Computed values

## Si2Te [Pmmn]
r2SCAN+rVV10 results
net magnetic moment: 0.00 μB/atom

## orthorhombic NiGe [Pnma]
DFT (r2SCAN) results
density: 8.21 g/cm³
energy above competing phases: -38 meV/atom
cohesive energy: 4.52 eV/atom
states at Fermi level: 0.29 per eV per atom